Simulation summary

transition-state theory on optB88-vdW//r2SCAN+rVV10 (no better than guessing on published processes) predicts that the initial uptake of (1-ethyl-1,4-cyclohexadiene)(ethylbenzene)ruthenium after the inhibitor aniline (100 Pa; a layer with a one-molecule gap in each cell wherever it stays) on clean TiN(100) versus NH2/NH-terminated amorphous Si3N4 (4.3 and 4.3 nm⁻², respectively) (p_precursor = 10 Pa) (remark: r2SCAN+rVV10 missed its lab check on sticking probabilities; first steps on ideal surfaces, not a film's selectivity; one patch of a glass that a learned potential made; the limits are for a further step that takes 1 s or no time; the slab has a lower form; this approach missed its lab check on selectivity; uptake on Si3N4 is rough; uptake on TiN(100) is rough) has a lower-bound log₁₀ uptake-rate ratio, TiN(100)/Si3N4, at 150 °C of -10.4, a lower-bound log₁₀ uptake-rate ratio, TiN(100)/Si3N4, at 250 °C of -8.1, a lower-bound log₁₀ uptake-rate ratio, TiN(100)/Si3N4, at 350 °C of -6.6, an upper estimate of the log10 relative uptake rate, TiN (100) versus Si3N4, at 150 °C of -3.8, an upper estimate of the log10 relative uptake rate, TiN (100) versus Si3N4, at 250 °C of -4.3 and an upper estimate of the log10 relative uptake rate, TiN (100) versus Si3N4, at 350 °C of -4.5.